Calculated properties

Compound  Space group  System  Theory  Remark  Largest spin moment on one atom [μB]
cadmium manganite (CdMn2O4)  #88  -  PBEsol  not the ground state  3.632
V2Sb2Fe2O9  #14  -  r2SCAN  -  4.070
V9Co2As4  #127  -  PBE  -  0.000
AlFeP2S6  -  sheet  PBE  -  2.653